FeCo3Au3 (space group Cm), +1.5% uniaxial strain along [100]
functional: DFT-PBEsol
maximum first-shell bond length around gold: 2.929 Å
mean strain normal to the load axis: -0.592 %